With r2SCAN meta-GGA, we obtain for Pt2ZnAl [No. 123] a modulus of rigidity (G) of 76 GPa and a Young's modulus of 203 GPa.